At the DFT-HSE06 level, a Bi substitutional on Al in Al1 In1 P2 [P4̄m2] shows a closest bismuth–phosphorus distance, charge state +2 of 2.58 Å, a Bi dopant offset from the lattice site at q = +2 of 0.01 Å, a closest bismuth–phosphorus distance, charge state +1 of 2.66 Å, a Bi dopant offset from the lattice site at q = +1 of 0.01 Å, a closest bismuth–phosphorus distance, charge state 0 of 2.71 Å and a Bi dopant offset from the lattice site at q = 0 of 0.01 Å.
According to LAK ΔSCF on r²SCAN geometries, an In atom (with a share of the trapped electrons; neighbours O at 2.16, 2.18, 2.23 and 2.28 Å; nearest metal Ga at 2.86 Å; 2.08 Å from the defect) at an O vacancy holding one H (charge -1; as H on metal; the missing O was bonded to 2 In, 1 Ga and 1 Zn; nearest metals Ga at 1.8 Å, In at 2.1 Å, In at 2.2 Å, Zn at 2.2 Å and In at 3.5 Å) in amorphous In-Ga-Zn oxide (In:Ga:Zn = 5:1:3) (remark: not checked against measurements; a learned potential made the glass; it may ionize in a larger cell; metals trap two of the electrons, and in HSE06 such forms are almost never as stable as charge +1; without the cell's charged background, about 0.2 eV higher per unit of positive charge) has an E_B(In 3d) − ⟨E_B(In 3d, defect-free film)⟩ of -0.56 eV.
At the PBE0-D3(BJ)/SMD//B3LYP-D4 level, the aqueous cleavage of the Si-Si bond of Si(OSiH3)2(SiH3)-SiH3 (a cluster model of silicon under its native oxide) by F⁻ (extra explicit waters: 3, etchant: 1 M, mechanism: associative, path: alternative to the lowest found) (remark: this method missed its lab check; rough, as a constrained structure stands in for a saddle) shows a ΔG‡(25 °C, largest rise from reactants or any earlier minimum) of 66.2 kJ mol⁻¹.
At the LAK on r²SCAN geometries level, an O atom (bonded to 3 Ga at 1.81 to 1.91 Å) in amorphous In-Ga-Zn oxide (In:Ga:Zn = 1:4:1) (defect-free, quenched sample 8) (remark: such values missed their lab check; a learned potential made the glass) shows an oxygen-17 quadrupolar coupling C_Q of 4.85 MHz.
At the r²SCAN with semicore states level, an O atom (bonded to 1 In and 2 Ga at 1.89 to 2.06 Å) in amorphous In-Ga oxide (In:Ga = 1:2) (defect-free, quenched sample 3) (remark: such values missed their lab check; a learned potential made the glass) shows an oxygen-17 quadrupolar coupling C_Q of 4.59 MHz.
At the HISS level, a C substitutional on O in rutile tin(IV) oxide [P4₂/mnm] (spin magnetic moments of 1 and 0 μB in charge states +5 and +4, respectively, metastable in charge state +5) (remark: it has rearranged away from the named sites; one charge is never the lowest (negative U); the same atoms are lower as another defect; an unsure charge correction; this method missed its lab check) shows a (+5/+4) defect level above the top of the valence band of 1.38 eV and a (+5/+4) defect level below the bottom of the conduction band of 2.67 eV.
At the LAK on r²SCAN geometries level, a Ga atom (bonded to 5 O; 3.75 Å from the defect) at an O vacancy with one H 4.3 Å away (charge -1; as H on metal; the missing O was bonded to 1 In and 2 Ga; the metals nearest to the vacant site are Ga at 1.6 Å, Ga at 1.7 Å, In at 1.8 Å, Ga at 2.7 Å and Ga at 4.2 Å) in amorphous In-Ga-O with In:Ga = 1:1 (remark: such values missed their lab check; a learned potential made the glass; metals trap two of the electrons, and in HSE06 such forms are almost never as stable as charge +1) shows a ⁷¹Ga quadrupolar coupling constant C_Q of 13.2 MHz.
At the r²SCAN+rVV10 level, the band of the antisymmetric W-F stretch of F bonded to W (the higher in wavenumber of 2 such; one mode per cell) at the reacting site before the step O-WF5* + H2O → O-WF4(OH)* + HF (earlier: WF6 binds at O-H and loses F as HF) on amorphous InGaZnO₄ slab bearing 6.9 OH per square nanometer of surface (1.2 nm² surface cell) (remark: not checked against measurements; one small patch, and a learned potential made the glass; less sure, as it couples to atoms that were held) shows an I_IR per cell (E ⊥ surface) of 1.7 km/mol.
According to PBE0-D3(BJ)//ωB97X-D3(BJ), the reactant complex (RC) for the ligand-exchange reaction NbH₂Cl₃ + BH₃ → NbH₃Cl₂ + BH₂Cl in the gas phase (total electron spin 0) (remark: not checked against measurements) has an enthalpy at 298 K with respect to the infinitely separated reactants of -181.4 kJ mol⁻¹.
At the rev-vdW-DF2 level, CH3OH adsorbed on Ru(0001) precovered with 1.3 dmpd per nm² (1.59 nm² cell, dmpd: 2,4-dimethylpentadienyl) (remark: this method missed its lab check on clean surfaces) shows an energy of adsorption (negative = exothermic) of -0.63 eV.
According to DFT-r2SCAN, a Zn atom (bonded to 4 O; 3.20 Å from the defect) at interstitial H (charge -1; as H on metal; nearest metals Ga at 1.6 Å, In at 2.9 Å, In at 3.1 Å, Zn at 3.2 Å and In at 3.3 Å) in amorphous multicomponent oxide with In, Ga and Zn cations in a mole ratio of 10:1:1 (remark: not checked against measurements; a learned potential made the glass; the structure isn't a minimum in HSE06; usually not the lowest form at this charge; without the cell's charged background, about 0.2 eV higher per unit of positive charge; with the core hole its sign may differ) has an initial-state Zn 1s core-level binding energy shift relative to the Zn average in the defect-free film of -0.04 eV and an initial-state Zn 1s core-level shift (CLS) from the same atom's binding energy in the pristine structure of -0.08 eV.
At the DFT-r2SCAN level, a Ge dangling bond with two Ge and one Si back-bond near the SiO₂/Si₀.₂₅Ge₀.₇₅(001) interface, the Si₀.₂₅Ge₀.₇₅ relaxed (0.5 Å into the Si0.25Ge0.75 from interface 2, total charge 0, reaction: Ge• + HCl → Ge-Cl + H) (remark: one path at one site in one model; a route with other bond changes is lower; not checked against measurements) shows an E_TS − E_IS of 1.23 eV and a reverse activation energy of 0.06 eV.
At the DD-PBE0 on HSE06 geometries level, Cd at a substitutional site in cubic diamond (carbon) (charge -1, spin 1/2, about C3v symmetry, nucleus: C with 3 C at 1.48 to 1.50 Å and 1 Cd at 1.90 Å, 3.09 Å from the atom with the most spin, mean of 3 alike) shows an isotropic HFCC for ¹³C of 3.59 MHz, a b(¹³C) (where A∥ = a + 2b) of 6.64 MHz and a Voronoi spin population of the atom of 0.051 electrons.
At the HISS level, nitrogen substituting for oxygen near the interface of amorphous HfO₂ on amorphous In₂O₃ (in the amorphous In₂O₃, 0.6 Å away from interface 1) (remark: one site in one model; the glass itself may hold the carrier; includes a wider rearrangement of the stack; an unsure charge correction; the same calculation in HSE06 missed its lab check) shows an E(+5/+2) − E_V, with E_V of amorphous In₂O₃ of 2.72 eV.
According to PBEsol on HSE06 geometries, the complex formed by the Cu interstitial and a Ga substitutional on Al in sapphire (aluminum(III) oxide) (charge +2, spin 1/2, about C1 symmetry, nucleus: Ga with 6 O at 1.86 to 2.17 Å, part of the defect, 3.76 Å from the atom with the most spin) (remark: the isotropic part lacks core polarization) has a gallium-69 contact hyperfine constant of 11.0 MHz and a ⁶⁹Ga anisotropic hyperfine parameter b (A∥ = a + 2b) of 1.75 MHz.
At the DFT-r2SCAN level, cleavage along the (211) plane of burnt lime [Fm3̄m] (both surfaces Ca–O terminated, initial interplanar distance 0.98 Å at the cleavage plane) shows a cleavage stress σ at an opening of 1.4 Å (unrelaxed) of 25.0 GPa, a cleavage stress σ at an opening of 1.9 Å (unrelaxed) of 17.9 GPa, a cleavage stress σ at an opening of 2.6 Å (unrelaxed) of 10.0 GPa and a cleavage stress σ at an opening of 3.6 Å (unrelaxed) of 2.86 GPa.